First-principles data

FeTeS [P21/c] (-1% uniaxial strain along [010]) was studied in PET-OMAD-S (machine-learned potential), where its atomic volume equals 16.6 Å3/atom.